DFT results

Q: What does GGA-PBE give for KAgAlF5 in Pmmm, No. 47 (+2.25% [001]/[100] shear strain) (remark: doubtful)?
A: The hole conductivity effective mass (directional harmonic mean) is 4.934 mₑ.

Task: estimate the GGA-PBE result for InGaAl2O6 in R3, No. 146 (+1.6% biaxial (0001) strain at constant perpendicular cell length) (remark: doubtful).
Answer: hole conductivity effective mass (directional harmonic mean) 3.485 mₑ and energy relative to the unstrained structure 7.504 meV per atom

Q: What does GGA-PBEsol give for Mg3InGaO6 in R3m, No. 160 (remark: doubtful)?
A: The hole conductivity effective mass (directional harmonic mean) is 2.198 mₑ.

Task: estimate the PBE+U result for BiFeTa2O8 in Cm.
Answer: hole conductivity effective mass (directional harmonic mean) 1.971 mₑ and maximum site-projected spin moment 4.224 μB